According to r²SCAN on r²SCAN+rVV10 geometries, intact adsorbed NH3 on amorphous SiO2 with 4.1 OH per nm² (coverage 0.69 per nm²) (remark: one small patch, and a learned potential made the glass; the surface is metastable, as it has a lower form) has a vacuum-level shift upon adsorption (vs. the adsorbate-free surface) of -0.03 eV.
According to r²SCAN on r²SCAN+rVV10 geometries, intact adsorbed aniline on amorphous Al₂O₃ surface at a coverage of 7.2 F atoms per nm² (θ = 0.90 nm⁻²) (remark: one small patch, and a learned potential made the glass; the surface is metastable, as it has a lower form; a bond of the surface opens) has a vacuum-level shift upon adsorption (vs. the adsorbate-free surface) of -0.76 eV.
At the r²SCAN on r²SCAN+rVV10 geometries level, reacted F2 (split into 2 × F (on Hf)) on clean m-HfO₂(1̄11) (θ = 0.76 nm⁻²) (remark: other products may be lower) shows a vacuum-level shift upon adsorption (vs. the adsorbate-free surface) of 0.26 eV.
According to r²SCAN on r²SCAN+rVV10 geometries, reacted MeSO3H (split into CH4O2S (with no bond to the surface) and O (on Si)) on Si(100)-(2×1), with one OH and one H on each dimer, and every OH on the same side of the row (coverage 0.85 per nm²) (remark: other products may be lower) has a vacuum-level shift upon adsorption (vs. the adsorbate-free surface) of 0.27 eV.
At the r²SCAN on r²SCAN+rVV10 geometries level, reacted H2S (split into SH (on Zn) and H (on O)) on non-crystalline InGaZnO₄ carrying 6.9 OH per nm² of surface (θ = 0.86 nm⁻²) (remark: one small patch, and a learned potential made the glass; the surface is metastable, as it has a lower form; other products may be lower) shows a vacuum-level shift upon adsorption (vs. the adsorbate-free surface) of 0.43 eV.